Calculated properties

Q: What does r²SCAN give for tetragonal SrCuSeF (P4/nmm) (remark: without LO-TO splitting)?
A: The highest-frequency Γ mode without LO–TO splitting is 305 cm⁻¹.

Q: What does r²SCAN give for orthorhombic CdHg2S2Se (Cmc21)?
A: The lattice constant a is 12.71 angstrom, the unit cell dimension b is 7.343 angstrom, the c lattice constant is 6.925 angstrom, the mass per unit volume is 6.746 g/cm3 and the mean nearest-neighbor separation is 2.570 angstrom.

Task: estimate the PBEsol result for orthorhombic strontium copper indium sulfide SrCuInS3 (Cmcm).
Answer: effective mass of electrons 0.19 mₑ

Task: estimate the MACE-MPA-0 (machine-learned potential) result for monoclinic BaAg2SiSTe3 (Cm).
Answer: polycrystalline shear modulus in the Voigt-Reuss-Hill approximation 9.37 GPa, Hill Young's modulus E_H 25.44 GPa, ν_H 0.357, v_L (polycrystal) 2.812 km/s, polycrystalline shear wave velocity 1.325 km/s and Debye temperature (elastic) 141.4 K

Q: What does PBEsol give for Pt3Au2 (P-3m1)?
A: The lowest zone-center optical phonon frequency (negative if imaginary) is 26.55 cm⁻¹.

Task: estimate the r²SCAN result for tetragonal CsK2SbO4 (I-42m) (at 5 GPa).
Answer: lattice constant a 6.408 angstrom, c lattice constant 7.509 angstrom, mass per unit volume 4.274 g/cm3, mean nearest-neighbor separation 2.192 angstrom and average of the 4 shortest interatomic distances from the Sb site 1.876 angstrom

Task: estimate the HSE06 result for orthorhombic In2Ga2AsBi3 (Pmm2).
Answer: V/N 32.6 Å³ per atom

Task: estimate the PET-MAD-S 1.6 (machine-learned potential) result for LuCu4In (F-43m) (+2.4% biaxial strain in the (001) plane).
Answer: total energy per atom referenced to zero strain 8.652 meV/atom and mean biaxial stress (tension positive) 3.820 GPa

Task: estimate the PBEsol result for monoclinic Ge3Si6C (Cm) (+3% uniaxial strain along [001]).
Answer: lowest zone-center optical phonon frequency (negative if imaginary) 92.72 cm⁻¹

Task: estimate the RPA@r2SCAN result for cubic Li-Nb-Rh-Ga compound LiNbRhGa (F-43m).
Answer: E_form -0.55 eV atom⁻¹

Q: What does rigid-ion Morse (force field) give for post-perovskite magnesium metagermanate (Cmcm) (+2% biaxial strain in the (010) plane)?
A: The total energy per atom referenced to zero strain is 11.18 meV/atom and the mean biaxial stress (tension positive) is 9.200 GPa.

Task: estimate the LDA result for Zr2Sn (I4/mcm) (remark: without LO-TO splitting).
Answer: highest-frequency Γ mode without LO–TO splitting 258 cm⁻¹

Q: What does HISS give for orthorhombic V-Al compound V2Al (Cmcm) (remark: without LO-TO splitting)?
A: The highest-frequency Γ mode without LO–TO splitting is 396 cm⁻¹.

Q: What does LDA give for ZrVBr6 (P-31m)?
A: The net magnetic moment μ is 0.00 μB/atom.

Task: estimate the PBEsol result for monoclinic cadmium metastannate (P21/m).
Answer: polycrystalline shear modulus in the Voigt-Reuss-Hill approximation 31.82 GPa, Hill Young's modulus E_H 87.00 GPa, ν_H 0.367, v_L (polycrystal) 4.951 km/s and polycrystalline shear wave velocity 2.270 km/s
Measurements on CdSnO3 (perovskite structure, Pnma) find a longitudinal speed of sound of 6.33 km/s (polycrystal) and a transverse speed of sound of 3.38 km/s (polycrystal).

Q: What does LDA give for rhombohedral strontium tin nitride SrSn2N2 (R-3m) (remark: doubtful: it relaxed to a cell whose proportions differ from the given one's by over 8%; without LO-TO splitting)?
A: The highest-frequency Γ mode without LO–TO splitting is 502 cm⁻¹.

Q: What does r²SCAN give for orthorhombic B4P2AsSb (Pmm2) (at 20 GPa)?
A: The lattice constant a is 3.242 angstrom, the unit cell dimension b is 6.500 angstrom, the c lattice constant is 4.618 angstrom, the mass per unit volume is 5.151 g/cm3, the mean nearest-neighbor separation is 1.955 angstrom and the minimum first-shell distance around P is 1.915 angstrom.

Task: estimate the LAK result for RbLaO2 (R-3m).
Answer: effective mass of electrons 0.66 mₑ

Q: What does r²SCAN give for W3Mo5 (Im-3m)?
A: The incompressibility is 292 GPa.

Task: estimate the PET-MAD-S 1.6 (machine-learned potential) result for trigonal lanthanum yttrium copper germanide LaYCu2Ge2 (P-3m1).
Answer: V/N 20.5 Å³ per atom

Task: estimate the PBEsol result for Mg5S4Te (R3m).
Answer: stiffness matrix element C13 35.41 GPa, stiffness matrix element C33 82.69 GPa, stiffness matrix element C44 12.53 GPa, ν_H 0.361, v_L (polycrystal) 5.320 km/s and polycrystalline shear wave velocity 2.483 km/s

Task: estimate the PET-OMAD-S (machine-learned potential) result for orthorhombic Al4P2AsSb (Amm2).
Answer: lowest zone-center optical phonon frequency (negative if imaginary) 55.68 cm⁻¹

Q: What does LDA give for Cs2SnTeO6 (R3)?
A: The theoretical lowest direct band-gap energy E_dir is 2.586 eV.

Q: What does PBEsol give for hexagonal Cu-Al compound Cu3Al (P63/mmc)?
A: The V/N is 12.0 Å³ per atom.